Calculated properties

Task: estimate the HSE06 result for NiAs-type scandium monotelluride (-2.4% uniaxial strain along [11-20]).
Answer: average DOS within approximately ±0.2 eV of the Fermi level 0.510 states/eV per atom and Fermi-surface average of vF 5.000 10⁵ m/s

Q: What does PBEsol give for Sn4SSe2Te (space group P4/mmm) (on the lattice of Ge4SSe2Te)?
A: The computed VBM–CBM gap is 0.00 eV.

Task: estimate the HISS result for CoIn2 (space group Fddd) (-1.5% uniaxial strain along [001]).
Answer: computed VBM–CBM gap 0.00 eV

Q: What does TASK give for Li₂BaSnSTeSe₂ (space group Cm)?
A: The me* is 0.52 m_0.

Task: estimate the PBEsol result for TiMo₃Co₈ (space group P3m1).
Answer: average DOS within approximately ±0.4 eV of the Fermi level 1.541 states/eV per atom, spin polarization near the Fermi level -2.84 % and max. atomic spin moment ms 0.287 μ_B

Q: What does rev-vdW-DF2 give for CoIr₅Si₃ (space group I4̄m2) (remark: doubtful)?
A: The max. atomic spin moment ms is 0.000 μ_B.

Task: estimate the MS0 result for Rb₂Hg₃Pb₂S₈ (space group P1̄).
Answer: harmonic mean of the directional hole effective masses 1.219 m_0

Task: estimate the ωB97X result for Rb₅CuBiAs (space group R3m).
Answer: computed VBM–CBM gap 4.45 eV

Task: estimate the WC result for TaZn (space group P4/nmm) (remark: doubtful: it includes the strain energy of another functional's geometry).
Answer: ΔHf 0.18 eV atom⁻¹

Q: What does HSE06 give for CsRb₂Au₃Sb₂ (space group R3̄m)?
A: The ΔHf is -0.53 eV atom⁻¹.

Q: What does HSE12s give for cotunnite-type SnCl2 (space group Pnma)?
A: The computed VBM–CBM gap is 3.43 eV.
When it is measured, the band gap is 3.9 eV.

Task: estimate the LDA result for manganese aluminum (space group Pm3̄m) (-0.5% biaxial strain in the (110) plane).
Answer: magnetic moment per atom 0.94 μB per atom

Q: What does HSE06+D3(BJ) give for Pd₂Te₃ (space group R3̄m) (remark: doubtful)?
A: The average DOS within approximately ±0.2 eV of the Fermi level is 0.291 states/eV per atom.

Task: estimate the N12 result for TiCoIrCu (space group P4222).
Answer: average DOS within approximately ±0.4 eV of the Fermi level 0.890 states/eV per atom, spin polarization near the Fermi level -24.21 % and max. atomic spin moment ms 0.558 μ_B

Q: What does r2SCAN give for Nb₂VN₃ (space group R32) (+1.6% uniaxial strain along [1-100])?
A: The lattice parameter c is 8.393 Å, the crystallographic density Dx is 7.537 g/cc, the average nearest-neighbor distance ⟨dNN⟩ is 2.165 Å, the distance from vanadium to the closest atom in its first coordination shell is 2.167 Å, the longest V–neighbour distance in the first coordination sphere is 2.191 Å and the average Poisson strain is -0.361 %.

Task: estimate the SevenNet-0 (machine-learned potential) result for Pd₃Sn₄ (space group C2/m).
Answer: mean atomic volume 21.3 Å³ per atom